Simulation summary

When TiCo$_{4}$Ir intermetallic (#216) is calculated with MACE-MPA-0 (machine-learned potential), the polycrystalline longitudinal elastic wave velocity v$_{l}$ is 5.533 km/s, the transverse acoustic velocity v$_{T}$ in polycrystalline form is 2.894 km/s and the Debye temperature derived from elastic moduli is 418.0 K.
We ran PET-MAD-S 1.6 (machine-learned potential) on tiemannite (mercuric selenide) and found that its polycrystalline longitudinal elastic wave velocity v$_{l}$ is 2.839 km/s, its transverse acoustic velocity v$_{T}$ in polycrystalline form is 1.273 km/s and its Debye temperature derived from elastic moduli is 137.9 K. In experiments on it, the Debye temperature is 152 K (zinc blende, from elastic constants).
We ran MACE-MPA-0 (machine-learned potential) on Ni7Hg (Fm-3m) and found that its polycrystalline longitudinal elastic wave velocity v$_{l}$ is 5.199 km/s, its transverse acoustic velocity v$_{T}$ in polycrystalline form is 2.756 km/s and its Debye temperature derived from elastic moduli is 399.4 K.
When RuSn$_{2}$ intermetallic (#225) is calculated with PET-MAD-S 1.6 (machine-learned potential), the polycrystalline longitudinal elastic wave velocity v$_{l}$ is 3.868 km/s, the transverse acoustic velocity v$_{T}$ in polycrystalline form is 1.499 km/s and the Debye temperature derived from elastic moduli is 183.2 K.
When CaLaAuCu intermetallic (#216) is calculated with PET-OMAD-S (machine-learned potential), the polycrystalline longitudinal elastic wave velocity v$_{l}$ is 3.364 km/s, the transverse acoustic velocity v$_{T}$ in polycrystalline form is 1.682 km/s and the Debye temperature derived from elastic moduli is 196.0 K.
When ZrTa$_{3}$ intermetallic (#225) is calculated with EAM (force field), the polycrystalline longitudinal elastic wave velocity v$_{l}$ is 4.285 km/s, the transverse acoustic velocity v$_{T}$ in polycrystalline form is 2.110 km/s and the Debye temperature derived from elastic moduli is 263.8 K.
We ran MACE-MPA-0 (machine-learned potential) on Ti$_{3}$Ge (titanium germanide) (#223) and found that its polycrystalline longitudinal elastic wave velocity v$_{l}$ is 6.447 km/s, its transverse acoustic velocity v$_{T}$ in polycrystalline form is 3.495 km/s and its Debye temperature derived from elastic moduli is 466.2 K.
When Mo3Mg (Pm-3n) is calculated with PET-OMat-S (machine-learned potential), the polycrystalline longitudinal elastic wave velocity v$_{l}$ is 5.013 km/s, the transverse acoustic velocity v$_{T}$ in polycrystalline form is 1.741 km/s and the Debye temperature derived from elastic moduli is 234.1 K.
We ran r2SCAN on CdNi$_{2}$ intermetallic (#62) and found that its polycrystalline longitudinal elastic wave velocity v$_{l}$ is 4.779 km/s, its transverse acoustic velocity v$_{T}$ in polycrystalline form is 2.381 km/s and its Debye temperature derived from elastic moduli is 336.3 K.
When Hf$_{3}$GaC (hafnium gallium carbide) (#221) is calculated with r2SCAN, the polycrystalline longitudinal elastic wave velocity v$_{l}$ is 4.732 km/s, the transverse acoustic velocity v$_{T}$ in polycrystalline form is 2.616 km/s and the Debye temperature derived from elastic moduli is 335.1 K.
When BaFe$_{2}$Ga$_{5}$ intermetallic (#71) is calculated with r2SCAN, the polycrystalline longitudinal elastic wave velocity v$_{l}$ is 4.008 km/s, the transverse acoustic velocity v$_{T}$ in polycrystalline form is 2.296 km/s and the Debye temperature derived from elastic moduli is 283.8 K.
When TaMnCoAl intermetallic (#216) is calculated with PBEsol, the polycrystalline longitudinal elastic wave velocity v$_{l}$ is 6.192 km/s, the transverse acoustic velocity v$_{T}$ in polycrystalline form is 3.531 km/s and the Debye temperature derived from elastic moduli is 500.9 K.